Simulation summary

compound  symmetry  functional  remark  result
TaNb4W4  I4/mmm  DFT-r2SCAN  -  calculated E_g 0.0 eV
chromium tantalate  #109  DFT-r2SCAN  the magnetic order is undecided  maximum local magnetic moment 2.42 μB; magnetic polarization J 0.54 T; E(lowest non-FM order) − E(FM) -3 meV per magnetic atom
Sr5Bi2O2  #46  DFT-HSE06  -  magnetic moment 0.0 μB/atom
LiNiAsO4  #74  DFT-HSE06  -  maximum local magnetic moment 1.72 μB; magnetic polarization J 0.00 T; E(lowest non-FM order) − E(FM) -9 meV per magnetic atom
CsAs2Te4  #1  DFT-r2SCAN  -  magnetic moment 0.0 μB/atom
RbSnO(AsO4)  #33  DFT-r2SCAN  -  formation energy from the elements -1.8 eV per atom
Mg3Zn2Te5  #119  r2SCAN+rVV10  -  atomic volume 31 Å^3/atom
CdZn3Te4  #121  HSE06+D3  -  magnetic moment 0.0 μB/atom